{"formula": "gas-phase dissociation Mg(EtCp)(OH)⁺ → Mg(EtCp) + OH⁺", "xc": "ωB97M-V//ωB97X-D3(BJ)", "remark": "not checked against measurements", "dissociation energy at 0 K [eV]": 9.60}
{"formula": "SiH3N(CH3)2* → SiH2N(CH3)2* + H* on a RuSi(110) slab (CsCl type, Ru/Si-terminated) with a preadsorbed F coverage of 12.3 nm⁻²", "case": "slab area 0.97 × 10⁻¹⁴ cm² per cell", "xc": "rev-vdW-DF2", "remark": "this method missed its lab check on clean surfaces' barriers; the layer has a lower arrangement that the search missed; the surface itself rearranges; counts from the reactant's rearranged layer; may include a further rebuilding of the surface; any barrier to entering the layer is left out", "energy of the transition state relative to the gas-phase reactant [eV]": -0.97}
{"formula": "reaction AlH2(dmap)* → AlH(dmap)* + H* on Al/Cu-terminated θ-CuAl2(101)", "case": "dmap: 1-dimethylamino-2-propoxide", "xc": "harmonic transition-state theory on r2SCAN+rVV10//rev-vdW-DF2", "remark": "the same calculation in rev-vdW-DF2 missed its lab check on barriers; a bond is so stretched that an adsorbate may be little more than its pieces; the path may not begin at the reactant's pose", "log10 of the forward rate constant in s⁻¹ (200 °C)": 9.1, "log10 of the forward rate constant in s⁻¹ (300 °C)": 9.7, "log10 of the forward rate constant in s⁻¹ (400 °C)": 10.2}
{"formula": "Ir(111) with fcc-site O at one-quarter-monolayer coverage in a (2×2) arrangement", "case": "band of the C-H stretch of CH2 bonded to two C (the 2nd highest in wavenumber of 3 such; one mode per cell) at the reacting site after the step Ru(EtCp)2 → C14H17Ru* + H* (Ru(EtCp)2 dissociates at a C-H bond of an ethyl's CH3), computational cell 1.0 nm² in area", "xc": "r2SCAN+rVV10", "remark": "such values missed their lab check in r2SCAN+rVV10; the product may have lower forms", "harmonic wavenumber [cm-1]": 2825, "anharmonic wavenumber (Morse estimate) [cm-1]": 2658, "harmonic wavenumber with D in place of H [cm-1]": 2066}
{"formula": "ZnO:Lu (P6₃mc) with [Lu] = 5.9×10²⁰ cm⁻³ (1.39% of Zn sites)", "case": "periodic dopants in charge state q = 0, undoped lattice parameters from r2SCAN, w/o SOC", "xc": "LAK on r2SCAN geometries", "remark": "not checked against measurements", "dopant scattering potential for electrons (rms matrix element times cell volume, between states 0.40 Å⁻¹ apart and 0.54 eV from the band edge) [eV Å³]": 38}
{"formula": "luzonite Ga3AlAs4", "sg": "P-43m", "case": "Si on Al's site, an ordered alloy", "xc": "HSE06 + a hydrogenic model with r2SCAN's band mass", "remark": "this method missed its lab check", "transition level above valence band (+1/0) [eV]": 1.67, "transition level below conduction band (+1/0) [eV]": 0.00}
{"formula": "Ru(0001), with a quarter layer of O in hcp hollows (2×2)", "case": "band of the Al-C stretch of CH3 bonded to Al (mixed with the rock of CH3 bonded to Al; one mode per cell) at the reacting site after the step AlMe3 → AlMe2* + Me*, 1.0 nm² cell", "xc": "rev-vdW-DF2", "remark": "not checked against measurements; the product may have lower forms", "infrared intensity (per cell, field normal to the surface) [km/mol]": 26}
{"formula": "wurtzite AlN", "sg": "P63mc", "case": "Ge on Al's site next to Hf on Al's site, in its lowest form at each charge", "xc": "DFT-r2SCAN", "remark": "not checked against measurements", "transition level above valence band (0/-1) [eV]": 4.13, "pressure coefficient of the transition level's height above the valence band (0/-1) [meV/GPa]": 6, "pressure coefficient of the transition level's depth below the conduction band (0/-1) [meV/GPa]": 36}
{"formula": "zinc-blende gallium phosphide", "case": "V_Ga-mediated Hf_Ga diffusion, path: the lowest for long-range travel, charge -2", "xc": "DFT-r2SCAN", "remark": "a rival form or path lies close; not checked against measurements", "lowest principal value of the saddle's elastic dipole less the ground state's orientation average (positive if it expands the crystal) [eV]": -1.6, "middle principal value of the saddle's elastic dipole less the ground state's orientation average (positive if it expands the crystal) [eV]": 3.7, "highest principal value of the saddle's elastic dipole less the ground state's orientation average (positive if it expands the crystal) [eV]": 8.2}
{"formula": "4H-silicon carbide", "case": "Cd replacing Si (CdSi), 4H, Si(h) site, charge state +1, 3 unpaired electrons", "xc": "DFT-r2SCAN", "on-site force constant of Cd (softest direction) [eV/Å²]": 12.1, "on-site force constant of Cd (intermediate direction) [eV/Å²]": 12.6, "on-site force constant of Cd (stiffest direction) [eV/Å²]": 12.6}
{"formula": "OsAl", "sg": "Pm-3m, no. 221", "case": "Cd replacing Al (CdAl), chemical potentials bounded by the elemental phases or spontaneous vacancy formation, competing compounds not considered", "xc": "optB86b-vdW on r2SCAN geometries", "remark": "not checked against measurements", "solution energy (Os-rich, Cd from bulk Cd) [eV]": 2.51, "solution energy (Al-rich, Cd from bulk Cd) [eV]": 3.25}
{"formula": "dimolybdenum carbide", "sg": "Pbcn, no. 60", "case": "S at a vacancy trap on the Mo sublattice, S surrounded by 4 Mo and 2 C, with matrix C pushed off the regular sites", "xc": "DFT-r2SCAN", "shortest S-Mo distance [Å]": 2.39, "shortest S-C distance [Å]": 2.79, "distance of S from the nearest ideal Mo site (a vacated one) [Å]": 0.95, "distance of S from the nearest vacated C site [Å]": 1.2}
{"formula": "alpha-beryllium oxide", "case": "Zn interstitial migration, path: the lowest for long-range travel within one plane, charge 0", "xc": "DFT-r2SCAN", "remark": "a rival form or path lies close; not checked against measurements", "lowest principal value of the saddle's elastic dipole less the ground state's orientation average (positive if it expands the crystal) [eV]": -2.6, "middle principal value of the saddle's elastic dipole less the ground state's orientation average (positive if it expands the crystal) [eV]": 2.4, "highest principal value of the saddle's elastic dipole less the ground state's orientation average (positive if it expands the crystal) [eV]": 7.8}
{"formula": "GaEt3 adsorbed on fluorinated β-Ga2O3(010), with 2.9 terminal F and 8.7 bridging F per nm²", "case": "coverage 0.73 per nm², reacted: split into GaC4H10 (on F) and C2H5 (on Ga), 1 Ga-C bond opened", "xc": "ωB97M-V//r2SCAN+rVV10", "remark": "not checked against measurements; the surface is metastable, as it has a lower form; other products may be lower", "reactive adsorption energy from the gas (negative if exothermic) [eV]": -3.03}
{"formula": "diamond cubic silicon", "case": "substitutional Ge complexed with substitutional Zn (GeSi–ZnSi), total magnetization (μB): 2 for q = 0, 1 for q = -1", "xc": "DFT-r2SCAN", "remark": "the spin is unsure; depends on the cell's size; this method missed its lab check", "transition level above valence band (0/-1) [eV]": 0.21, "transition level below conduction band (0/-1) [eV]": 0.57}
{"formula": "uncoated RuAl(110) substrate", "case": "ordered monolayer of the carboxylic acid C12H25NO2 (R-COOH → RCOO* + ½ H2, R = 11-aminoundecyl), grafting density 3.99 molecules/nm², 1 per simulation cell", "xc": "rev-vdW-DF2", "remark": "this kind of calculation missed its lab check; r2SCAN+rVV10's magnetism here may be an artefact; such changes were mostly too negative", "change in work function on coating [eV]": -2.25}